DFT results

| Compound | Space group | System | Theory | Formation energy (charge +1, Fermi level at VBM) [eV] | Formation energy (charge 0, Fermi level at VBM) [eV] |
|---|---|---|---|---|---|
| hexagonal sodium arsenide | #194 | Mg at the Na position, 2b position, fractional coordinates 0, 0, 0.25, optimal growth conditions for forming the defect | r²SCAN with HSE06 band edges | -0.80 | -0.07 |